Computed values

the reaction MoBr* → Mo* + Br* on Mo/N-terminated β-Mo2N(001) was studied in harmonic transition-state theory on r²SCAN+rVV10//rev-vdW-DF2 (remark: the same calculation in rev-vdW-DF2 missed its lab check on barriers), where its log10 k_fwd (s⁻¹) at 200 °C equals 8.7, its log10 k_fwd (s⁻¹) at 300 °C equals 9.4, its log10 k_fwd (s⁻¹) at 400 °C equals 9.8 and its base-10 logarithm of the per-site reverse rate constant in s⁻¹ at 300 °C and unit coverages equals 11.6.
the elementary step CHICO* + O* → CICO* + OH* on Ru(0001) was studied in harmonic transition-state theory on r²SCAN+rVV10//rev-vdW-DF2 (remark: the same calculation in rev-vdW-DF2 missed its lab check on barriers; further bonds break past the saddle), where its log10 of the forward rate constant in s⁻¹ at 200 °C, per site at unit coverages equals -32.7, its log10 of the forward rate constant in s⁻¹ at 300 °C, per site at unit coverages equals -24.3 and its log10 of the forward rate constant in s⁻¹ at 400 °C, per site at unit coverages equals -18.3.